DFT results

| Formula | Space group | System | Theory | Theoretical energy gap [eV] |
|---|---|---|---|---|
| Ga1 Na1 S4 Si1 | I-4 | - | HSEsol | 4.75 |
| S3 Se1 Sr4 | C2/m | - | DFT-HSE06 | 3.27 |
| Br3 Cd1 Rb1 | Pm-3m | start: HSE06 | GW (G0W0@HSE06) | 3.19 |
| Sb2 Sn5 Te8 | P-3m1 | start: r²SCAN | GW (G0W0@r2SCAN) | 0.32 |
| La1 Na1 S2 | P4/mmm | - | DFT-HSE06 | 1.54 |
| Ge2 O5 Sr1 | C2/c | - | DFT-HSE06 | 4.35 |
| O2 S1 Sb2 | I4/mmm | - | DFT-HSE06 | 0.72 |
| Sr2VSeS4 | P-1 | - | DFT-HSE06 | 1.98 |